Simulation summary

We ran DFT-r2SCAN on SrCaLaSbO6 in P-1, triclinic and found that its modulus of the calcium nuclear quadrupole coupling e²Qq/h is 3.51 MHz and its highest nuclear quadrupole resonance frequency of calcium is 0.733 MHz.
We ran DFT-r2SCAN on Ag2RhV2S6 in P-1, triclinic and found that its modulus of the vanadium nuclear quadrupole coupling e²Qq/h is 5.16 MHz and its highest nuclear quadrupole resonance frequency of vanadium is 1.09 MHz.
We ran DFT-r2SCAN on SrInGe in Pnma, orthorhombic and found that its modulus of the indium nuclear quadrupole coupling e²Qq/h is 98.7 MHz, its highest nuclear quadrupole resonance frequency of indium is 15.7 MHz, its principal EFG component Vzz at the Ge site is 8.37 ×10²¹ V/m², its ηQ(Ge) is 0.25, its modulus of the germanium nuclear quadrupole coupling e²Qq/h is 39.7 MHz and its highest nuclear quadrupole resonance frequency of germanium is 6.58 MHz.
When SrCuVTe3 in P2_1/m, monoclinic is calculated with r2SCAN+rVV10, the modulus of the copper nuclear quadrupole coupling e²Qq/h is 6.78 MHz, the highest nuclear quadrupole resonance frequency of copper is 3.53 MHz, the principal EFG component Vzz at the V site is 2.09 ×10²¹ V/m², the ηQ(V) is 0.85, the modulus of the vanadium nuclear quadrupole coupling e²Qq/h is 2.63 MHz and the highest nuclear quadrupole resonance frequency of vanadium is 0.520 MHz.